First-principles data

AgNCO in R-3, no. 148, sulfur at the oxygen position (S_O), 1 out of 6 by HSE06 → ΔE_sub 0.71 eV
Ir5Cr in P4/mmm, no. 123, ruthenium at the iridium position (Ru_Ir) (site 2 of 3), 1 out of 45 by SevenNet-l3i5 (machine-learned potential) → ΔE_sub -0.06 eV